DFT results

We ran transition-state theory on HSE06-D3(BJ)//r²SCAN+rVV10 on the ligand transfer F* + Hhfac → hfac* + HF, which hands hfac to the added Zn atom (originally bonded to 5 F) on ZnF2(110) with one added ZnF2 unit (A = 1.65 nm² per surface cell) (remark: r2SCAN+rVV10 missed its lab check on barriers) and found that its log10 of the rate constant of crossing the barrier in s⁻¹ (from the adsorbed state, 150 °C) is 6.7, its log10 of the rate constant of crossing the barrier in s⁻¹ (from the adsorbed state, 250 °C) is 7.9 and its log10 of the rate constant of crossing the barrier in s⁻¹ (from the adsorbed state, 350 °C) is 8.7.